Simulation summary

We ran r²SCAN+rVV10 on MgSrBaSb$_2$ (Cmc2$_1$) and found that its magnitude of e²qQ/h at the Sr site is 23.4 MHz, its frequency of the uppermost Sr NQR line is 3.89 MHz, its main component V$_{zz}$ of the EFG tensor at Mg is -0.75 ×10²¹ V/m², its Mg quadrupolar asymmetry parameter η$_Q$ is 0.96, its magnitude of e²qQ/h at the Mg site is 3.60 MHz and its frequency of the uppermost Mg NQR line is 0.959 MHz.

We ran r2SCAN on RbVO$_2$(SO$_4$)·3H$_2$O (P2$_1$) and found that its magnitude of e²qQ/h at the V site is 9.34 MHz, its frequency of the uppermost V NQR line is 1.81 MHz, its main component V$_{zz}$ of the EFG tensor at S is -3.14 ×10²¹ V/m², its S quadrupolar asymmetry parameter η$_Q$ is 0.26, its magnitude of e²qQ/h at the S site is 5.26 MHz and its frequency of the uppermost S NQR line is 2.66 MHz.

We ran r²SCAN+rVV10 on ScLa$_2$Tl$_3$Te$_6$ (C2/m) and found that its magnitude of e²qQ/h at the Sc site is 3.57 MHz and its frequency of the uppermost Sc NQR line is 0.701 MHz.

When GaNi$_4$Ca$_2$As$_3$ (P-4m2) is calculated with r2SCAN, the magnitude of e²qQ/h at the Ga site is 32.3 MHz and the frequency of the uppermost Ga NQR line is 16.1 MHz.

When MgInVO4 (P4122) is calculated with r²SCAN+U, the magnitude of e²qQ/h at the In site is 40.9 MHz, the frequency of the uppermost In NQR line is 6.37 MHz, the main component V$_{zz}$ of the EFG tensor at V is -8.00 ×10²¹ V/m², the V quadrupolar asymmetry parameter η$_Q$ is 0.34, the magnitude of e²qQ/h at the V site is 10.1 MHz and the frequency of the uppermost V NQR line is 2.13 MHz.

When SnCuBiS$_4$ (Imma) is calculated with r2SCAN, the magnitude of e²qQ/h at the Cu site is 10.0 MHz, the frequency of the uppermost Cu NQR line is 5.16 MHz, the main component V$_{zz}$ of the EFG tensor at Sn is -6.05 ×10²¹ V/m² and the Sn quadrupolar asymmetry parameter η$_Q$ is 0.29.

When I$_2$AsF$_6$ (C2/m) is calculated with r²SCAN+rVV10, the magnitude of e²qQ/h at the I site is 2006 MHz and the frequency of the uppermost I NQR line is 551 MHz.

We ran r2SCAN on Mg2Ni2Ge (Immm) and found that its magnitude of e²qQ/h at the Ni site is 16.4 MHz, its frequency of the uppermost Ni NQR line is 8.42 MHz, its main component V$_{zz}$ of the EFG tensor at Ge is 16.5 ×10²¹ V/m², its Ge quadrupolar asymmetry parameter η$_Q$ is 0.71, its magnitude of e²qQ/h at the Ge site is 78.3 MHz and its frequency of the uppermost Ge NQR line is 12.5 MHz.

When BaB$_2$C$_2$ (I4/mcm) is calculated with r2SCAN, the magnitude of e²qQ/h at the B site is 2.65 MHz, the frequency of the uppermost B NQR line is 1.33 MHz, the main component V$_{zz}$ of the EFG tensor at C is 2.84 ×10²¹ V/m² and the C quadrupolar asymmetry parameter η$_Q$ is 0.00.

When Ni$_6$ScSi$_6$ (P6/mmm) is calculated with r2SCAN, the magnitude of e²qQ/h at the Ni site is 9.53 MHz and the frequency of the uppermost Ni NQR line is 4.89 MHz.

When GaPtMg$_2$ (P6$_3$/mmc) is calculated with r2SCAN, the magnitude of e²qQ/h at the Ga site is 62.5 MHz and the frequency of the uppermost Ga NQR line is 31.3 MHz.

When Ga$_2$ZnNi$_5$ (I4/mmm) is calculated with r2SCAN, the magnitude of e²qQ/h at the Ga site is 5.73 MHz and the frequency of the uppermost Ga NQR line is 2.86 MHz.

When In$_2$ZnIr$_2$ (C2/c) is calculated with r2SCAN, the magnitude of e²qQ/h at the In site is 276 MHz and the frequency of the uppermost In NQR line is 45.0 MHz.

When KLu(C2O4)2·4H2O (I41/a) is calculated with r²SCAN+rVV10, the magnitude of e²qQ/h at the Lu site is 20.4 MHz, the frequency of the uppermost Lu NQR line is 4.37 MHz, the main component V$_{zz}$ of the EFG tensor at C is 3.81 ×10²¹ V/m² and the C quadrupolar asymmetry parameter η$_Q$ is 0.30.

When BaLaSb2Te6 (P21/c) is calculated with r²SCAN+rVV10, the magnitude of e²qQ/h at the La site is 16.7 MHz and the frequency of the uppermost La NQR line is 3.38 MHz.

We ran r²SCAN+rVV10 on Rb2HfSb2O6 (C2/m) and found that its magnitude of e²qQ/h at the Hf site is 438 MHz, its frequency of the uppermost Hf NQR line is 93.8 MHz, its main component V$_{zz}$ of the EFG tensor at Sb is -33.5 ×10²¹ V/m², its Sb quadrupolar asymmetry parameter η$_Q$ is 0.00, its magnitude of e²qQ/h at the Sb site is 440 MHz and its frequency of the uppermost Sb NQR line is 132 MHz.

We ran r2SCAN on Sr$_3$Ga$_3$Ge$_2$NbO$_{14}$ (P321) and found that its magnitude of e²qQ/h at the Ga site is 24.0 MHz, its frequency of the uppermost Ga NQR line is 12.0 MHz, its main component V$_{zz}$ of the EFG tensor at Ge is -6.84 ×10²¹ V/m², its Ge quadrupolar asymmetry parameter η$_Q$ is 0.00, its magnitude of e²qQ/h at the Ge site is 32.4 MHz and its frequency of the uppermost Ge NQR line is 5.40 MHz.

We ran r²SCAN+U on MnCu$_2$O$_4$ (I4$_1$/amd) and found that its magnitude of e²qQ/h at the Mn site is 9.43 MHz, its frequency of the uppermost Mn NQR line is 2.83 MHz, its main component V$_{zz}$ of the EFG tensor at O is -10.7 ×10²¹ V/m², its O quadrupolar asymmetry parameter η$_Q$ is 0.04, its magnitude of e²qQ/h at the O site is 6.61 MHz and its frequency of the uppermost O NQR line is 1.98 MHz.

When C$_{21}$H$_{14}$INO$_2$S (P-1) is calculated with r²SCAN+rVV10, the magnitude of e²qQ/h at the S site is 5.05 MHz, the frequency of the uppermost S NQR line is 2.55 MHz, the main component V$_{zz}$ of the EFG tensor at I is 120 ×10²¹ V/m², the I quadrupolar asymmetry parameter η$_Q$ is 0.13, the magnitude of e²qQ/h at the I site is 2002 MHz and the frequency of the uppermost I NQR line is 599 MHz.

We ran r2SCAN on Al$_2$InRh$_2$NiHf$_3$ (Amm2) and found that its magnitude of e²qQ/h at the Al site is 3.42 MHz and its frequency of the uppermost Al NQR line is 0.948 MHz.

When Ga$_3$Na$_4$Si$_3$O$_{12}$Cl (P-43n) is calculated with r2SCAN, the magnitude of e²qQ/h at the Ga site is 4.63 MHz, the frequency of the uppermost Ga NQR line is 2.31 MHz, the main component V$_{zz}$ of the EFG tensor at Si is 0.28 ×10²¹ V/m², the Si quadrupolar asymmetry parameter η$_Q$ is 0.00, the main component V$_{zz}$ of the EFG tensor at O is 7.72 ×10²¹ V/m² and the O quadrupolar asymmetry parameter η$_Q$ is 0.44.

When Bi$_6$Sr$_4$O$_{19}$ (I23) is calculated with r2SCAN, the magnitude of e²qQ/h at the Bi site is 66.3 MHz and the frequency of the uppermost Bi NQR line is 10.5 MHz.

When BeHCl (Cmc2$_1$) is calculated with r²SCAN+rVV10, the magnitude of e²qQ/h at the H site is 0.102 MHz, the frequency of the uppermost H NQR line is 0.084 MHz, the main component V$_{zz}$ of the EFG tensor at Cl is -10.5 ×10²¹ V/m², the Cl quadrupolar asymmetry parameter η$_Q$ is 0.82, the magnitude of e²qQ/h at the Cl site is 20.7 MHz and the frequency of the uppermost Cl NQR line is 11.4 MHz.

When ordered Hf$_{0.5}$Ti$_{0.5}$Au$_3$ (C2/m) is calculated with r2SCAN, the magnitude of e²qQ/h at the Ti site is 24.6 MHz and the frequency of the uppermost Ti NQR line is 5.26 MHz.

We ran r2SCAN on Ti5ZnBi3 (P63/mcm) and found that its magnitude of e²qQ/h at the Bi site is 165 MHz and its frequency of the uppermost Bi NQR line is 27.1 MHz.

When BaCuO$_2$ (barium cuprate) (Cmcm) is calculated with r2SCAN, the magnitude of e²qQ/h at the Cu site is 19.5 MHz and the frequency of the uppermost Cu NQR line is 11.2 MHz.

When Hg4TeSeS2 (I-42m) is calculated with r²SCAN+rVV10, the magnitude of e²qQ/h at the S site is 4.23 MHz and the frequency of the uppermost S NQR line is 2.11 MHz.

When Sr3MnNb2O9 (P-3m1) is calculated with r²SCAN+U, the magnitude of e²qQ/h at the Nb site is 10.3 MHz and the frequency of the uppermost Nb NQR line is 1.72 MHz.

We ran r2SCAN on AlGaAu$_3$Ba (Cmcm) and found that its magnitude of e²qQ/h at the Ga site is 16.9 MHz, its frequency of the uppermost Ga NQR line is 9.51 MHz, its main component V$_{zz}$ of the EFG tensor at Al is -1.58 ×10²¹ V/m², its Al quadrupolar asymmetry parameter η$_Q$ is 0.15, its magnitude of e²qQ/h at the Al site is 5.60 MHz and its frequency of the uppermost Al NQR line is 1.67 MHz.

When Cs2SrP2O6 (R-3m) is calculated with r2SCAN, the magnitude of e²qQ/h at the Sr site is 28.2 MHz, the frequency of the uppermost Sr NQR line is 4.70 MHz, the main component V$_{zz}$ of the EFG tensor at P is -0.69 ×10²¹ V/m², the P quadrupolar asymmetry parameter η$_Q$ is 0.00, the main component V$_{zz}$ of the EFG tensor at O is 7.67 ×10²¹ V/m² and the O quadrupolar asymmetry parameter η$_Q$ is 0.27.

When NiLaGe$_2$ (Cmmm) is calculated with r2SCAN, the magnitude of e²qQ/h at the Ni site is 5.70 MHz and the frequency of the uppermost Ni NQR line is 2.87 MHz.

When AmCu$_6$O$_8$Cl (Fm-3m) is calculated with r²SCAN+U, the magnitude of e²qQ/h at the Cl site is 1.45 MHz, the frequency of the uppermost Cl NQR line is 0.724 MHz, the main component V$_{zz}$ of the EFG tensor at O is -8.66 ×10²¹ V/m², the O quadrupolar asymmetry parameter η$_Q$ is 0.40, the magnitude of e²qQ/h at the O site is 5.36 MHz and the frequency of the uppermost O NQR line is 1.56 MHz.